{"compound": "clean GaN(10-10)", "system": "ordered monolayer of the sulfonic acid C18H38O3S (R-SO3H → RSO3* + H*, R = octadecyl, H* on a surface anion), 3.04 × 10¹⁴ molecules/cm², 1 per cell", "method": "optB88-vdW on rev-vdW-DF2 geometries", "remark": "not checked against measurements", "ΔE_rxn per molecule (vs uncoated surface + gas, negative if favourable) [eV]": -5.90}
{"compound": "clean rhodium (111) surface", "system": "ordered monolayer of the phosphonic acid C10H6F17O3P (R-PO(OH)2 → RPO3* + H2, R = 1H,1H,2H,2H-perfluorodecyl), 2.68 × 10¹⁴ molecules/cm², 1 per cell", "method": "BEEF-vdW on rev-vdW-DF2 geometries", "remark": "not checked against measurements", "ΔE_rxn per molecule (vs uncoated surface + gas, negative if favourable) [eV]": -1.25, "work function Φ of the uncoated substrate [eV]": 5.36}
{"compound": "clean iridium (111) surface", "system": "ordered monolayer of the sulfonic acid C6H6O3S (R-SO3H → RSO3* + ½ H2, R = phenyl), 3.93 × 10¹⁴ molecules/cm², 2 per cell", "method": "r²SCAN+rVV10 on rev-vdW-DF2 geometries", "remark": "not checked against measurements; a thicker slab probably binds a little more strongly", "ΔE_rxn per molecule (vs uncoated surface + gas, negative if favourable) [eV]": -1.46}
{"compound": "clean rutile SnO2(110)", "system": "ordered monolayer of the carboxylic acid C13H10O2 (R-COOH → RCOO* + H*, R = biphenyl-4-yl, H* on a surface anion), 4.66 × 10¹⁴ molecules/cm², 2 per cell", "method": "optB88-vdW on rev-vdW-DF2 geometries", "remark": "not checked against measurements; sensitive to the slab's thickness; not every molecule is bonded to the surface; protons moved, so the layer isn't quite the equation's product", "ΔE_rxn per molecule (vs uncoated surface + gas, negative if favourable) [eV]": -2.87}
{"compound": "bare rutile TiO2(110)", "system": "ordered monolayer of the carboxylic acid C12H25NO2 (R-COOH → RCOO* + H*, R = 11-aminoundecyl, H* on a surface anion), 5.23 molecules per nm², 2 per cell", "method": "optB88-vdW on rev-vdW-DF2 geometries", "remark": "not checked against measurements; sensitive to the slab's thickness; not every molecule is bonded to the surface; protons moved, so the layer isn't quite the equation's product", "ΔE_rxn per molecule (vs uncoated surface + gas, negative if favourable) [eV]": -2.83}
{"compound": "bare wurtzite ZnO(10-10)", "system": "ordered monolayer of the thiol C12H10S (R-SH → RS* + H*, R = biphenyl-4-yl, H* on a surface anion), 3.98 molecules per nm², 2 per cell", "method": "BEEF-vdW on rev-vdW-DF2 geometries", "remark": "not checked against measurements", "ΔE_rxn per molecule (vs uncoated surface + gas, negative if favourable) [eV]": -2.16}
{"compound": "clean (001) surface of monoclinic WO3", "system": "ordered monolayer of the phosphonic acid C11H26NO3P (R-PO(OH)2 → RPO3H* + H*, R = 11-aminoundecyl, H* on a surface anion), 3.69 × 10¹⁴ molecules/cm², 2 per cell", "method": "r²SCAN+rVV10 on rev-vdW-DF2 geometries", "remark": "not checked against measurements; protons moved, so the layer isn't quite the equation's product", "ΔE_rxn per molecule (vs uncoated surface + gas, negative if favourable) [eV]": -2.98}
{"compound": "bare Pt(111)", "system": "ordered monolayer of the alkyne C8H6 (R-C≡CH → RCC* + ½ H2, R = phenyl), 3.75 molecules per nm², 1 per cell", "method": "BEEF-vdW on rev-vdW-DF2 geometries", "remark": "not checked against measurements", "ΔE_rxn per molecule (vs uncoated surface + gas, negative if favourable) [eV]": -1.15, "work function Φ of the uncoated substrate [eV]": 5.92}
{"compound": "bare MgO(100)", "system": "ordered monolayer of the thiol C4H10S (R-SH → RS* + H*, R = butyl, H* on a surface anion), 3.25 molecules per nm², 2 per cell", "method": "r²SCAN+rVV10 on rev-vdW-DF2 geometries", "remark": "not checked against measurements; protons moved, so the layer isn't quite the equation's product", "ΔE_rxn per molecule (vs uncoated surface + gas, negative if favourable) [eV]": -0.91}
{"compound": "clean cobalt (0001) surface", "system": "ordered monolayer of the carboxylic acid C12H24O3 (R-COOH → RCOO* + ½ H2, R = 11-hydroxyundecyl), 5.44 × 10¹⁴ molecules/cm², 2 per cell", "method": "rev-vdW-DF2", "remark": "not checked against measurements", "ΔE_rxn per molecule (vs uncoated surface + gas, negative if favourable) [eV]": -2.07, "energy change per unit area on reaction of the gas with the uncoated surface (negative if energy is released) [eV/nm²]": -11.2, "work function Φ of the uncoated substrate [eV]": 5.23}
{"compound": "bare Ta(110)", "system": "ordered monolayer of the amine C10H6F17N (R-NH2 → RNH2*, R = 1H,1H,2H,2H-perfluorodecyl), 2.61 molecules per nm², 1 per cell", "method": "rev-vdW-DF2", "remark": "not checked against measurements", "ΔE_rxn per molecule (vs uncoated surface + gas, negative if favourable) [eV]": -1.77, "energy change per unit area on reaction of the gas with the uncoated surface (negative if energy is released) [eV/nm²]": -4.6, "work function Φ of the uncoated substrate [eV]": 5.06}
{"compound": "clean TiN(100)", "system": "ordered monolayer of the carboxylic acid C12H24O3 (R-COOH → RCOO* + ½ H2, R = 11-hydroxyundecyl), 4.48 × 10¹⁴ molecules/cm², 2 per cell", "method": "rev-vdW-DF2", "remark": "not checked against measurements", "ΔE_rxn per molecule (vs uncoated surface + gas, negative if favourable) [eV]": -3.24, "energy change per unit area on reaction of the gas with the uncoated surface (negative if energy is released) [eV/nm²]": -14.5, "work function Φ of the uncoated substrate [eV]": 3.19}